Calculated properties

| compound | symmetry | functional | G-modulus [GPa] | Young's modulus E [GPa] |
|---|---|---|---|---|
| Rh2Zn3Sn2 | #194 | r²SCAN | 28 | 77 |